Relaxed structures from a DFT study of Ge on C's site next to interstitial C in C (Fd-3m)

They can include metastable forms, forms that only their symmetry keeps from distorting, and reference structures, such as a clean host or a free molecule. Many lattices were held, and may come from another functional. Learned potentials proposed many of the starting structures, and made any amorphous part.

A supercell with the defect (216 C and 1 Ge atoms, charge -1, net moment 1 μB), relaxed in HSE06:
217
Lattice="0 0 10.6793 0 -10.6793 0 10.6793 0 0" pbc="T T T"
C 0.443 -10.235 0.442
C 4.002 -10.247 0.437
C 2.228 -8.459 0.447
C 9.341 -8.45 0.449
C 0.451 -6.673 0.441
C 7.563 -6.665 0.444
C 2.224 -4.897 0.444
C 5.785 -4.876 0.43
C 9.351 -4.891 0.437
C 0.446 -3.114 0.441
C 3.999 -3.117 0.436
C 7.569 -3.117 0.428
C 5.78 -1.361 0.418
C 2.22 -1.336 0.44
C 9.347 -1.334 0.439
C 7.56 -10.232 0.451
C 5.783 -8.455 0.454
C 4.007 -6.678 0.457
C 3.115 -9.351 1.335
C 6.655 -9.349 1.348
C 10.234 -9.344 1.332
C 1.347 -7.567 1.329
C 8.45 -7.557 1.341
C 3.118 -5.784 1.337
C 10.245 -5.78 1.323
C 6.676 -5.741 1.305
C 1.335 -4.007 1.33
C 4.89 -4 1.323
C 8.464 -3.988 1.314
C 3.105 -2.236 1.325
C 6.677 -2.249 1.307
C 10.237 -2.221 1.328
C 4.887 -0.501 1.289
C 8.453 -0.452 1.328
C 1.329 -0.446 1.329
C 4.911 -7.564 1.353
C 5.767 -10.336 2.158
C 2.217 -10.247 2.221
C 9.337 -10.233 2.223
C 0.461 -8.452 2.208
C 4.021 -8.482 2.24
C 2.238 -6.678 2.226
C 9.361 -6.654 2.21
C 5.797 -6.598 2.192
C 0.454 -4.894 2.219
C 3.999 -4.877 2.218
C 7.582 -4.852 2.196
C 2.217 -3.117 2.219
C 5.782 -3.121 2.21
C 9.358 -3.114 2.213
C 3.99 -1.365 2.21
C 7.571 -1.386 2.186
C 0.442 -1.334 2.219
C 7.538 -8.429 2.257
C 4.81 -9.556 3.03
C 8.44 -9.352 3.125
C 1.34 -9.345 3.109
C 3.134 -7.565 3.131
C 10.265 -7.562 3.082
C 6.737 -7.345 3.085
C 1.343 -5.783 3.111
C 4.888 -5.74 3.107
C 8.509 -5.687 3.075
C 3.104 -4 3.11
C 6.68 -3.99 3.104
C 10.257 -3.989 3.108
C 4.882 -2.252 3.102
C 1.323 -2.232 3.111
C 8.469 -2.243 3.102
C 3.07 -0.501 3.107
C 6.687 -0.55 3.054
C 10.235 -0.447 3.114
C 7.661 -6.516 3.939
C 7.6 -10.42 3.963
C 3.939 -10.337 3.987
C 0.446 -10.232 4.002
C 5.74 -9.128 3.96
C 2.234 -8.455 4.002
C 9.382 -8.431 3.964
C 0.46 -6.669 3.997
C 3.973 -6.598 4.016
C 2.21 -4.876 4.005
C 5.786 -4.861 4.006
C 9.382 -4.852 3.994
C 0.453 -3.114 4.001
C 3.99 -3.122 4.002
C 7.574 -3.116 4
C 2.198 -1.361 3.999
C 5.772 -1.391 3.991
C 9.372 -1.367 4.003
C 5.978 -7.846 4.196
C 8.592 -7.406 4.744
C 6.592 -9.838 4.813
C 3.129 -9.349 4.874
C 10.238 -9.339 4.892
C 1.342 -7.562 4.892
C 10.268 -5.751 4.893
C 3.086 -5.742 4.896
C 6.693 -5.708 4.912
C 1.332 -3.995 4.894
C 4.884 -3.99 4.9
C 8.473 -3.986 4.895
C 3.087 -2.249 4.897
C 6.676 -2.246 4.895
C 10.254 -2.236 4.892
C 4.834 -0.55 4.907
C 8.494 -0.517 4.892
C 1.334 -0.447 4.891
C 4.866 -7.346 4.956
Ge 7.388 -8.422 5.608
C 5.743 -10.42 5.821
C 9.366 -10.264 5.792
C 2.231 -10.232 5.78
C 0.449 -8.452 5.781
C 4.038 -8.429 5.758
C 2.224 -6.665 5.783
C 9.38 -6.633 5.763
C 0.459 -4.881 5.783
C 3.976 -4.853 5.801
C 7.576 -4.857 5.796
C 2.208 -3.117 5.788
C 5.78 -3.116 5.794
C 9.358 -3.113 5.788
C 3.966 -1.387 5.791
C 7.576 -1.374 5.796
C 0.456 -1.341 5.786
C 5.72 -6.516 5.881
C 4.905 -9.352 6.66
C 8.527 -9.432 6.747
C 1.34 -9.342 6.671
C 3.122 -7.557 6.67
C 10.235 -7.563 6.667
C 1.335 -5.782 6.677
C 8.454 -5.77 6.673
C 4.855 -5.687 6.728
C 3.094 -3.988 6.683
C 6.676 -3.987 6.692
C 10.24 -4.004 6.676
C 1.333 -2.225 6.675
C 4.882 -2.243 6.689
C 8.465 -2.239 6.684
C 3.108 -0.452 6.673
C 6.672 -0.517 6.714
C 10.253 -0.461 6.671
C 6.524 -7.407 6.812
C 7.572 -10.264 7.586
C 0.451 -10.234 7.565
C 4.003 -10.234 7.557
C 2.229 -8.45 7.561
C 9.356 -8.469 7.575
C 5.745 -8.431 7.602
C 0.444 -6.675 7.563
C 3.991 -6.654 7.581
C 7.544 -6.634 7.6
C 2.217 -4.892 7.57
C 5.774 -4.852 7.602
C 9.347 -4.892 7.566
C 0.445 -3.113 7.567
C 3.993 -3.115 7.578
C 7.569 -3.113 7.578
C 5.783 -1.368 7.592
C 2.22 -1.334 7.567
C 9.349 -1.339 7.568
C 3.112 -9.344 8.453
C 6.672 -9.339 8.458
C 10.248 -9.339 8.467
C 1.336 -7.564 8.455
C 4.862 -7.563 8.485
C 8.447 -7.563 8.455
C 3.103 -5.78 8.465
C 6.673 -5.751 8.488
C 10.234 -5.786 8.453
C 1.331 -4.003 8.456
C 4.888 -3.989 8.476
C 8.457 -4.004 8.46
C 3.109 -2.221 8.457
C 6.673 -2.236 8.473
C 10.236 -2.225 8.455
C 8.451 -0.461 8.473
C 1.334 -0.444 8.454
C 4.894 -0.447 8.455
C 2.222 -10.235 9.342
C 5.782 -10.232 9.345
C 9.345 -10.234 9.35
C 7.562 -8.452 9.348
C 9.343 -6.675 9.343
C 0.444 -4.894 9.343
C 2.221 -3.114 9.345
C 9.347 -3.113 9.344
C 0.444 -1.334 9.343
C 4 -1.334 9.341
C 0.452 -8.455 9.351
C 3.989 -8.452 9.36
C 2.221 -6.673 9.35
C 5.778 -6.669 9.359
C 3.999 -4.894 9.353
C 7.564 -4.881 9.358
C 5.781 -3.114 9.352
C 7.567 -1.341 9.355
C 1.338 -9.344 10.237
C 4.889 -9.345 10.239
C 8.452 -9.342 10.239
C 3.11 -7.567 10.246
C 6.672 -7.562 10.241
C 10.235 -7.563 10.235
C 1.334 -5.785 10.233
C 4.892 -5.783 10.242
C 8.457 -5.782 10.234
C 3.11 -4.007 10.234
C 6.674 -3.995 10.23
C 10.236 -4.003 10.23
C 1.332 -2.225 10.231
C 4.891 -2.232 10.222
C 8.456 -2.225 10.233
C 3.109 -0.446 10.228
C 6.671 -0.447 10.233
C 10.234 -0.444 10.233
